Simulation summary

1. WMo3S3Se5 [Pm], N_{Se} (site 4 of 5), sublattice concentration 1/10: r2SCAN+D3(BJ) lattice parameter a 5.586 Å, lattice parameter b 3.228 Å, cell length c 12.78 Å, doped-site bond distance d_avg, averaged over the 3 nearest neighbours 1.995 Å, change in cell volume per atom -1.848 %
2. Y3AuAl3Ge2 [P-62m]: BEEF-vdW density of states within about 0.2 eV of the Fermi energy 0.491 states/eV per atom
3. ScCuSSe [C2/m]: DFT-HSE06 theoretical bandgap 1.77 eV
4. Mn2HfWO8 [Cmmm], (010) surface plane, thickness t = 3.5 Å: DFT-r2SCAN (remark: not the ground state) VBM depth below vacuum 7.38 eV
5. HfNbCS [P-6m2], (11-20) surface plane, thickness t = 8.3 Å: HISS (remark: doubtful: it includes the strain energy of another functional's geometry) surface energy 2.39 J m⁻²
6. InGa2P2Sb [Imm2]: DFT-HSE06 theoretical bandgap 0.88 eV
7. TiNb2Cu [P4mm], V substituting for Ti, 1 in 8: DFT-PBEsol substitutional energy 0.42 eV
8. Sr2AgAl [P21/m], (010) surface plane, thickness t = 11.6 Å: HSE12s vacuum work function 2.72 eV